Calculated properties

r2SCAN+rVV10 gives K2HgSnS4 (I-42m) a shear modulus μ of 17 GPa and a tensile modulus of 42 GPa.

r2SCAN+rVV10 predicts that Sc5Ge4Se14 (C2/m) has a shear modulus μ of 15 GPa and a tensile modulus of 39 GPa.

r2SCAN+D4 gives Bi(TeO3)I (P21/c) a shear modulus μ of 15 GPa and a tensile modulus of 37 GPa.

r²SCAN predicts that CaMgS2 (Pmma) has a shear modulus μ of 46 GPa and a tensile modulus of 112 GPa.

LDA gives Cs2BaSiO4 (C2/m) a shear modulus μ of 17 GPa and a tensile modulus of 45 GPa.

r2SCAN+rVV10 gives HfTa2Ge (P42/n) a shear modulus μ of 85 GPa and a tensile modulus of 221 GPa.

r²SCAN predicts that FeB3 (P63/mmc) has a shear modulus μ of 183 GPa and a tensile modulus of 423 GPa.

r2SCAN+rVV10 gives Sn2Te2Se (C2/m) a shear modulus μ of 18 GPa and a tensile modulus of 47 GPa.

r²SCAN gives Ba2IrTaO6 (Fm-3m) a shear modulus μ of 96 GPa and a tensile modulus of 247 GPa.

r²SCAN predicts that KYMgCdSe2S2 (R3m) has a shear modulus μ of 21 GPa and a tensile modulus of 55 GPa.

r²SCAN predicts that Ni2SiAs (P21/m) has a shear modulus μ of 53 GPa and a tensile modulus of 142 GPa.

r2SCAN+rVV10 gives Ga7As5Se3 (P213) a shear modulus μ of 37 GPa and a tensile modulus of 92 GPa.

r2SCAN+U predicts that Ba5FeMo4O20 (I41/a) has a shear modulus μ of 24 GPa and a tensile modulus of 65 GPa.

r2SCAN+rVV10 predicts that HgF2·H2O (P21) has a shear modulus μ of 14 GPa and a tensile modulus of 39 GPa.

r²SCAN gives Zr5In7Ga5Sn3 (F222) a shear modulus μ of 63 GPa and a tensile modulus of 155 GPa.

r²SCAN predicts that Sn2Nb2O7 (P2/c) has a shear modulus μ of 19 GPa and a tensile modulus of 48 GPa.